compound	case	functional	remark	result
(101) surface of α-cristobalite SiO₂ with a single-silanol density of 4.9 nm⁻²	C atom (in C9H22N3, which has no bond to the surface; bonded to H, N and 2 C; one of 2 alike) of reacted N,N'-diisopropyl-N'',N''-dimethylguanidine (turned into C9H22N3 (with H from the slab, with no bond to the surface)), coverage 0.61 per nm²	HSE06 ΔSCF on r²SCAN+rVV10 geometries	not checked against measurements; other products may be lower	core-level C 1s binding-energy shift (relative to C bonded to H, N and 2 C in gaseous Hguan, a mean over 2 such atoms) 1.01 eV
hydroxylated m-HfO₂(1̄11) slab with 2.3 singly coordinated and 2.3 bridge-bonded OH groups per nm² of surface	C atom (in C9H24HfN3O3; bonded to 3 H and N; one of 3 alike) of the adsorbed product of the step O-Hf(NEtMe)3* + O3 → O-Hf(NEtMe)2(NMeCHMe-OOOH)* (earlier: Hf(NEtMe)4 binds at O-H and loses NEtMe as HNEtMe), coverage 0.76 per nm²	HSE06 ΔSCF on r²SCAN+rVV10 geometries	not checked against measurements; the product may have lower forms	C 1s CLS referenced to C bonded to 3 H and N in free Hf(NMeEt)4, average of 4 like atoms 0.03 eV